| formula | space group | system | functional | lattice constant a [angstrom] | lattice parameter c [angstrom] | doped-site bond distance d_avg, averaged over the 4 nearest neighbours [angstrom] | relative change in volume per atom [%] |
|---|---|---|---|---|---|---|---|
| LiAgSO4 | I-4 | Hg substituting for Ag, 1 in 5 | r2SCAN meta-GGA | 5.126 | 7.517 | 2.578 | 2.171 |
| InAl₃PAs₃ | P3m1, no. 156 | S incorporated on the P sublattice (SP) (next to 3 Al and 1 In), site fraction 1/6 | r2SCAN meta-GGA | 4.056 | 26.60 | 2.547 | 0.519 |